Crystal  System  Method  Remark  Thermochemical threshold at 0 K [eV]
the gas-phase dissociative electron attachment e⁻ + CoO(OH) → CoO⁻ + OH  -  ωB97M-V//ωB97X-D3(BJ)  not checked against measurements; a ground state's spin is unsure  2.29
the gas-phase dissociative ionization e⁻ + Al(Me-amd) → Al⁺ + Me-amd + 2 e⁻  Me-amd: N,N'-dimethylacetamidinato  CCSD(T)//ωB97X-D3(BJ)  not checked against measurements  10.38
dissociation of an isolated RuCl2Br molecule into RuCl2 and Br⁻ upon capture of a free electron  -  r²SCAN-D4//ωB97X-D3(BJ)  not checked against measurements  -0.99
dipolar dissociation (DD) channel e⁻ + SiH3(NiPr2) → H⁻ + [SiH2(NiPr2)]⁺ + e⁻ (gas phase)  -  ωB97M-V//ωB97X-D3(BJ)  not checked against measurements  8.95
the gas-phase dissociative electron attachment e⁻ + In(OAc) → In + OAc⁻  -  B2GP-PLYP-D3(BJ)//ωB97X-D3(BJ)  not checked against measurements  1.23
dipolar dissociation (DD) channel e⁻ + GaHI → H⁻ + [GaI]⁺ + e⁻ (gas phase)  -  PBE0-D3(BJ)//ωB97X-D3(BJ)  not checked against measurements  9.50
the gas-phase dissociative ionization e⁻ + CBrI2 → CBrI + I⁺ + 2 e⁻  -  r²SCAN-D4//ωB97X-D3(BJ)  not checked against measurements  12.30
gas-phase ion-pair formation e⁻ + Si(vinyl)F → Si(vinyl)⁺ + F⁻ + e⁻  -  B2GP-PLYP-D3(BJ)//ωB97X-D3(BJ)  not checked against measurements  9.64
gas-phase dissociative ionization e⁻ + Hf(vinyl)Cl3 → HfCl3⁺ + C2H3 + 2 e⁻  -  CCSD(T)//ωB97X-D3(BJ)  not checked against measurements  11.51
gas-phase dissociative ionization e⁻ + TiF3(NMe2) → TiF3 + NMe2⁺ + 2 e⁻  -  ωB97M-V//ωB97X-D3(BJ)  not checked against measurements; a ground state's spin is unsure; the ion is taken intact, though it has a lower isomer  11.84
reaction SiH2(CH=CH2)(g) + e⁻ → SiH2⁻(g) + C2H3(g)  -  B2GP-PLYP-D3(BJ)//ωB97X-D3(BJ)  not checked against measurements  2.22
dipolar dissociation (DD) channel e⁻ + YBr2 → Br⁻ + [YBr]⁺ + e⁻ (gas phase)  -  r²SCAN-D4//ωB97X-D3(BJ)  not checked against measurements  7.59
gas-phase DEA channel GeCl3(OH) + e⁻ → GeCl3⁻ + OH  -  PBE0-D3(BJ)//ωB97X-D3(BJ)  not checked against measurements  0.23
neutral loss of PF3 on electron ionization of gaseous RhCl(PF3) (products: RhCl⁺ + PF3 + 2 e⁻)  -  CCSD(T)//ωB97X-D3(BJ)  not checked against measurements; a ground state's spin is unsure  10.85
electron-impact fragmentation of SiH(NH2)3 gas into the positive ion SiH(NH2)2⁺ and the negative ion NH2⁻  -  CCSD(T)//ωB97X-D3(BJ)  not checked against measurements  9.87
gas-phase reaction e + Ru(CO)3(PH3) → PH3⁺ + Ru(CO)3 + 2e  -  ωB97M-V//ωB97X-D3(BJ)  not checked against measurements  11.33